First-principles data

DFT-HSE06 run on Rb2CeO3 (No. 36) finished: net magnetization = 0.00 μB/atom
HSEsol run on orthorhombic iron disilicide finished: net magnetization = 0.00 μB/atom
r2SCAN+U run on MnSc2O4 (Fd-3m) finished: net magnetization = 0.00 μB/atom
DFT-r2SCAN run on Fe2Co3Si (No. 164) finished: net magnetization = 1.82 μB/atom